Calculated properties

SCAN gives ordered Cr4Al0.5In0.5 (No. 2) (remark: not the ground state; doubtful: it includes the strain energy of another functional's geometry) an energy of mixing from Cr4Al and Cr4In in the I4/m structure of 12.15 meV/atom.